| Formula | Symmetry | System | Functional | Electronic density of states near the Fermi level (within about 0.4 eV) [states/eV per atom] |
|---|---|---|---|---|
| tetragonal HfAgGe2 | P4/nmm | point defect Al_Ge (next to 4 Ge and 4 Hf), site fraction 1/16 | BEEF-vdW | 0.414 |
| orthorhombic Ca2Au3Ga4Al | C222 | - | HSE | 0.347 |
| hexagonal CaYPd6 | P-6m2 | - | HSE | 0.282 |
| tetragonal RuRh2Al3 | P4/mmm | point defect Zn_Al (8-fold site), site fraction 1/12 | GAM | 0.386 |
| orthorhombic Nb5WPtAl | Pmm2 | - | HSE | 0.870 |
| cubic MgNi4Zn | F-43m | - | SCAN+rVV10 | 0.909 |
| Mg12PtIn3 | P4/mmm | Hg substituting for In (site 2 of 2), 1 in 6 | HSE | 0.362 |
| InAl5N4P2 | Cm | neutral Al vacancy (site 5 of 5), 36-atom cell | GGA-PBEsol | 0.121 |